DFT results

* 4H-carborundum, In on the Si site (In_Si), 4H polytype, hexagonal (h) Si site, charge -1, no free-carrier scattering, 1e20 defects/cm³: HSE06 (partly with r2SCAN force constants) + T-matrix and Boltzmann transport (remark: the same calculation in r2SCAN missed its lab check on dopants that give free carriers; the defect's scattering is probably a little low; from a small supercell, whose images affect the defect strongly) average inverse phonon lifetime due to defects at 2 THz 1.2 ns⁻¹, average inverse phonon lifetime due to defects at 3 THz 13 ns⁻¹, average inverse phonon lifetime due to defects at 4 THz 270 ns⁻¹, average inverse phonon lifetime due to defects at 6 THz 120 ns⁻¹, average inverse phonon lifetime due to defects at 8 THz 67 ns⁻¹, average inverse phonon lifetime due to defects at 12 THz 75 ns⁻¹
* ZnO (zinc(II) oxide), Cd on the Zn site (Cd_Zn), neutral, 1e20 defects/cm³: HSE06 (partly with r2SCAN force constants) + T-matrix and Boltzmann transport (remark: the same calculation in r2SCAN missed its lab check) average inverse phonon lifetime due to defects at 1.5 THz 3.1 ns⁻¹, average inverse phonon lifetime due to defects at 2 THz 31 ns⁻¹, average inverse phonon lifetime due to defects at 3 THz 38 ns⁻¹, average inverse phonon lifetime due to defects at 4 THz 29 ns⁻¹
* alpha-Al2O3 (space group R-3c), Hf on Al's site, charge +1, no free-carrier scattering, 1e20 defects/cm³: HSE06 (partly with r2SCAN force constants) + T-matrix and Boltzmann transport (remark: the same calculation in r2SCAN missed its lab check on dopants that give free carriers; the defect's scattering is probably a little low) average inverse phonon lifetime due to defects at 2 THz 5.1 ns⁻¹, average inverse phonon lifetime due to defects at 3 THz 130 ns⁻¹, average inverse phonon lifetime due to defects at 4 THz 430 ns⁻¹, average inverse phonon lifetime due to defects at 6 THz 93 ns⁻¹, average inverse phonon lifetime due to defects at 8 THz 100 ns⁻¹, average inverse phonon lifetime due to defects at 12 THz 140 ns⁻¹
* C (space group Fd-3m), Ru on C's site, neutral, 1e20 defects/cm³: HSE06 (partly with r2SCAN force constants) + T-matrix and Boltzmann transport (remark: the same calculation in r2SCAN missed its lab check; from a small supercell, whose images affect the defect strongly) average inverse phonon lifetime due to defects at 4 THz 6.3 ns⁻¹, average inverse phonon lifetime due to defects at 6 THz 750 ns⁻¹, average inverse phonon lifetime due to defects at 8 THz 120 ns⁻¹, average inverse phonon lifetime due to defects at 12 THz 48 ns⁻¹, average inverse phonon lifetime due to defects at 16 THz 93 ns⁻¹, average inverse phonon lifetime due to defects at 24 THz 110 ns⁻¹
* zincblende boron nitride, As on the B site (As_B), charge +2, no free-carrier scattering, 1e20 defects/cm³: PBEsol (partly with r2SCAN force constants) + T-matrix and Boltzmann transport (remark: the same calculation in r2SCAN missed its lab check on dopants that give free carriers; the defect's scattering is probably a little low; from a small supercell, whose images affect the defect strongly) average inverse phonon lifetime due to defects at 3 THz 0.86 ns⁻¹, average inverse phonon lifetime due to defects at 4 THz 3.6 ns⁻¹, average inverse phonon lifetime due to defects at 6 THz 57 ns⁻¹, average inverse phonon lifetime due to defects at 8 THz 560 ns⁻¹, average inverse phonon lifetime due to defects at 12 THz 92 ns⁻¹, average inverse phonon lifetime due to defects at 16 THz 88 ns⁻¹
* Si (elemental silicon), Au at a substitutional site (Au_Si), charge -1, no free-carrier scattering, 1e20 defects/cm³: r2SCAN + T-matrix and Boltzmann transport (remark: this method missed its lab check on dopants that give free carriers; rough, as its electronic state depends on the k-points; sensitive to a small gap between the defect's levels) average inverse phonon lifetime due to defects at 1 THz 3.2 ns⁻¹, average inverse phonon lifetime due to defects at 1.5 THz 77 ns⁻¹, average inverse phonon lifetime due to defects at 2 THz 700 ns⁻¹, average inverse phonon lifetime due to defects at 3 THz 210 ns⁻¹, average inverse phonon lifetime due to defects at 4 THz 160 ns⁻¹, average inverse phonon lifetime due to defects at 6 THz 130 ns⁻¹
* GaAs (gallium(III) arsenide), O on the As site (O_As), charge -1, O relaxed off the site, no free-carrier scattering, 1e20 defects/cm³: r2SCAN + T-matrix and Boltzmann transport (remark: this method missed its lab check on dopants that give free carriers; the defect's scattering is probably a little low; rough, as a distortion around the defect is nearly unstable) average inverse phonon lifetime due to defects at 0.5 THz 1.1 ns⁻¹, average inverse phonon lifetime due to defects at 1 THz 140 ns⁻¹, average inverse phonon lifetime due to defects at 1.5 THz 42 ns⁻¹, average inverse phonon lifetime due to defects at 2 THz 46 ns⁻¹, average inverse phonon lifetime due to defects at 3 THz 97 ns⁻¹, average inverse phonon lifetime due to defects at 4 THz 61 ns⁻¹
* β-Ga2O3 (space group C2/m), Cl on O's site, threefold (two octahedral Ga neighbors) O site, charge +1, no free-carrier scattering, 1e20 defects/cm³: PBEsol (partly with r2SCAN force constants) + T-matrix and Boltzmann transport (remark: the same calculation in r2SCAN missed its lab check on dopants that give free carriers; the defect's scattering is probably a little low; the longest shear waves are probably too slow) average inverse phonon lifetime due to defects at 1 THz 0.18 ns⁻¹